At the r²SCAN level, lanthanum-site calcium in La$_2$C$_2$N$_4$O [#15] (1-in-8 replacement) shows a substitution energy of 3.44 eV. At the GGA-PBEsol level, oxygen-site nitrogen (4-fold site) in zinc vanadium oxide ZnVO$_3$ [#63] (1-in-18 replacement) shows a substitution energy of 2.72 eV. At the HSE level, niobium-site zirconium in scandium niobium silicide Sc$_2$NbSi$_2$ [#127] (1-in-6 replacement) (remark: doubtful: it includes the strain energy of another functional's geometry) shows a substitution energy of -0.11 eV. According to OFR2, arsenic-site bromine in NiAs-type AlAs (1-in-24 replacement) (remark: doubtful: it includes the strain energy of another functional's geometry) has a substitution energy of -0.58 eV. At the HSE level, scandium-site magnesium (11-fold site) in scandium gallium silicide Sc$_5$Ga$_2$Si [#69] (1-in-20 replacement) shows a substitution energy of 0.69 eV. According to DFT-LDA, nitrogen-site carbon (next to 1 Ti and 5 Zr) in zirconium titanium nitride Zr$_3$TiN$_4$ [#139] (1-in-16 replacement) (remark: doubtful: it includes the strain energy of another functional's geometry) has a substitution energy of 2.46 eV. At the optB88-vdW level, Cd substituting for Sn in RhSn2 [I4/mcm] (1 in 16) (remark: doubtful: it includes the strain energy of another functional's geometry) shows a substitution energy of -0.04 eV. At the BEEF-vdW level, antimony-site sulfur in barium zinc antimonide BaZn$_2$Sb$_2$ [#139] (1-in-10 replacement) (remark: doubtful: it includes the strain energy of another functional's geometry) shows a substitution energy of -0.87 eV. At the GGA-PBEsol level, lithium-site tungsten in LiZr$_3$ intermetallic [#139] (1-in-8 replacement) shows a substitution energy of 0.40 eV. According to r²SCAN, phosphorus-site sulfur in ZrHfAsP [#187] (1-in-8 replacement) has a substitution energy of -0.12 eV. According to PET-OMat-S (machine-learned potential), tellurium-site phosphorus (site 3 of 3) in MoZrSeTe$_3$ [#156] (1-in-12 replacement) (remark: doubtful: it includes the strain energy of another functional's geometry) has a substitution energy of 0.90 eV. According to HSE, aluminum-site zinc (site 4 of 6) in Ru$_2$NiAgAl$_6$ intermetallic [#5] (1-in-18 replacement) (remark: doubtful: it includes the strain energy of another functional's geometry) has a substitution energy of 0.83 eV. At the HSE level, niobium-site bismuth in NbIr intermetallic [#123] (1-in-16 replacement) shows a substitution energy of 1.99 eV. At the r²SCAN level, zinc-site mercury (next to 1 Rh, 9 Ti and 4 Zn) in Ti$_3$RhZn$_2$ intermetallic [#99] (1-in-8 replacement) shows a substitution energy of 0.44 eV. At the r²SCAN level, silicon-site aluminum in Rh$_6$LaSi$_3$Sb [#187] (1-in-9 replacement) shows a substitution energy of 0.15 eV. At the GGA-PBEsol level, zirconium-site niobium in ZrNiGa intermetallic [#189] (1-in-9 replacement) shows a substitution energy of 0.95 eV.